{"compound": "Sc2SnO5", "space_group": "#36", "method": "DFT (PBEsol)", "mean electron effective mass [electron masses]": 0.52}
{"compound": "Sc2InY2N5", "space_group": "#107", "method": "DFT (PBEsol)", "remark": "doubtful: the gap is so narrow that the bands may be inverted", "mean electron effective mass [electron masses]": 0.20}
{"compound": "Ba3Sr3As4P2", "space_group": "#189", "method": "DFT (PBEsol)", "remark": "doubtful: the gap is so narrow that the bands may be inverted", "mean electron effective mass [electron masses]": 0.25}
{"compound": "Na3ScP2O8", "space_group": "#12", "method": "r2SCAN meta-GGA", "remark": "doubtful", "mean electron effective mass [electron masses]": 3.04}
{"compound": "NaSrZnBi", "space_group": "#216", "method": "DFT-LDA", "remark": "doubtful: the gap is so narrow that the bands may be inverted", "mean electron effective mass [electron masses]": 0.18}
{"compound": "K2AuCuS2", "space_group": "#12", "method": "DFT (PBEsol)", "mean electron effective mass [electron masses]": 0.32}
{"compound": "Sc4TiO8", "space_group": "#12", "method": "r2SCAN meta-GGA", "remark": "doubtful", "mean electron effective mass [electron masses]": 4.42}
{"compound": "CuAgAl2Br8", "space_group": "#5", "method": "r2SCAN+D4", "mean electron effective mass [electron masses]": 0.36}